Compound; System; Functional; Remark; ²H C_Q [MHz]; Asymmetry parameter η of the electric field gradient tensor
amorphous InGaZnO4 (cooled at 270 K/ps); "H atom (of a hydroxyl; nearest O at 0.971 and 2.07 Å; its O has Zn at 2.08 Å (which has 4 O), In at 2.22 Å (6 O), In at 2.25 Å (6 O)) at interstitial H (charge +1; as a hydroxyl; nearest metals In at 2.7 Å, Zn at 2.8 Å, In at 2.8 Å, In at 3.1 Å and In at 3.1 Å)"; HSE06 on r2SCAN geometries; "such values missed their lab check, which had only other elements; a learned potential made the glass; includes a lasting rearrangement of the glass"; 0.280; 0.01
amorphous In-Ga-Zn oxide (In:Ga:Zn = 2:1:1); "H atom (of a hydroxyl; nearest O at 0.968 and 2.67 Å; its O has In at 2.13 Å (which has 4 O), In at 2.39 Å (6 O), In at 2.57 Å (6 O)) at interstitial H (charge +1; as a hydroxyl; nearest metals In at 2.6 Å, In at 2.8 Å, In at 2.8 Å, In at 3.0 Å and Ga at 3.1 Å)"; r2SCAN meta-GGA; "such values missed their lab check, which had only other elements; a learned potential made the glass"; 0.298; 0.06